DFT results

Task: estimate the DFT-HSE06 result for orthorhombic Ca₂ZrO₄ (Pbam, #55).
Answer: calculated least direct gap 5.47 eV

Q: What does derived from r²SCAN and from the RPA on formation and cohesion (on r²SCAN's orbitals) give for scheelite-type strontium molybdate?
A: The excess of the RPA's formation energy over the functional's is 0.122 eV per atom.

Task: estimate the DFT-r2SCAN result for monoclinic Co₂Al₉(111) (P2₁/c, #14) (spin polarisation off).
Answer: surface energy 1.39 J/m2

Task: estimate the DFT-HSE06 result for rock-salt gallium(III) nitride.
Answer: calculated band gap 1.90 eV
In experiments on GaN (adamantine), the band gap is 3.4 eV (300 K).

Q: What does DFT-r2SCAN give for cubic Sc₁₂Co₆Al (Im3̄, #204) (temperature: 300)?
A: The share of the heat-carrying phonons' scattering that is by four-phonon collisions at 300 K by the Boltzmann equation in r2SCAN is 4.3 % and the free path beyond which half of the heat is carried at 300 K by the Boltzmann equation in r2SCAN is 39.6 nm.

Q: What does DFT-HSE06 give for monoclinic LiHC₂O₂ (P2₁/c, #14)?
A: The calculated least direct gap is 4.81 eV.

Q: What does G0W0 from r²SCAN (with r²SCAN's spin-orbit coupling added) give for GaAl3Sb4 (P-43m)?
A: The calculated least direct gap by G0W0 with spin-orbit coupling is 1.31 eV and the calculated excess of the least direct gap over the band gap by G0W0 with spin-orbit coupling is 0.23 eV.

Task: estimate the r²SCAN+rVV10 result for monoclinic Sc₃AsTe₃(100) (P2₁/m, #11).
Answer: surface energy 0.47 J/m2

Q: What does DFT-HSE06 give for tetragonal Ag₂CdSiTe₄ (I4̄2m, #121)?
A: The calculated band gap is 1.11 eV.

Q: What does DFT-r2SCAN give for ZrNiAl-type ErAgSn?
A: The shear modulus is 44 GPa and the Young's modulus is 112 GPa.

Q: What does revTPSS give for orthorhombic YPd₄Au₃ (Pmma, #51)?
A: The volume is 16.6 Å³/atom.

Q: What does DFT-r2SCAN give for PrYO3 (Pnma)?
A: The electronic permittivity by r2SCAN is 4.22.

Task: estimate the HSE06 with spin-orbit coupling result for monoclinic CuCdGaS₃ (Cm, #8).
Answer: excess of the least direct gap over the band gap by HSE06 with spin-orbit coupling 0.00 eV and narrowing of HSE06's band gap by spin-orbit coupling 0.00 eV

Task: estimate the LAK result for orthorhombic SrMgSi (Pnma, #62).
Answer: calculated least direct gap 0.39 eV and calculated band gap with spin-orbit coupling 0.35 eV

Q: What does DFT-r2SCAN give for tetragonal VTcGa (I4mm, #107)?
A: The volume is 14.0 Å³/atom.

Task: estimate the DFT-r2SCAN result for MgPdBe4 (F-43m).
Answer: volume 10.3 Å³/atom